r²SCAN gives Ge substituting for As (site 1 of 2) in Ga5N2As2Sb [R3m] (1 in 8) a substitutional energy of 1.1 eV. r²SCAN gives the neutral Te vacancy (VTe) (site 3 of 4) in CdZn5Te6 [R3] (pure-element reservoirs, 24-atom supercell) a formation energy of 3.4 eV. AM05 predicts that the Co2PtNi4 (010) surface [Imm2] (8.7 Å thin film) has a DOS within ~0.2 eV of E_F of 1.375 states/eV per atom, a spin polarization P close to the Fermi level of -71.98 % and a maximum local spin moment of 1.915 μ_B. HISS predicts that the (100) surface of SrPd2InSi [P4/nmm] (4.3 Å film) (remark: doubtful: it includes the strain energy of another functional's geometry) has a specific surface energy of 0.9 J/m². r2SCAN+rVV10 predicts that a nanosheet of BiSF [P3m1] (3 monolayers) (remark: doubtful) has an EA of 6.9 eV. HSEsol predicts that the SrCaSn (110) surface [F-43m] (16.3 Å thin film) has an EA of 2.7 eV. SevenNet-0 (machine-learned potential) predicts that Cs2K2CdP2 [R-3m] has an atomic volume of 42 Å3/atom. HSE predicts that Sc4RuCo [I422] (remark: doubtful: it includes the strain energy of another functional's geometry) has an E_f of -0.3 eV per atom.